Simulation summary

Formula  Case  Functional  Theoretical band gap Eg [eV]
half-Heusler MnCoTe  uniaxially strained by -1.5% along [111]  PBEsol+DMFT  0.0